Computed values

DFT-r2SCAN predicts that AgAuTeS3 in P2_1/m has a density of 6.27 g/cm³, an energy above competing phases of 21 meV/atom and a cohesive energy of 2.96 eV/atom.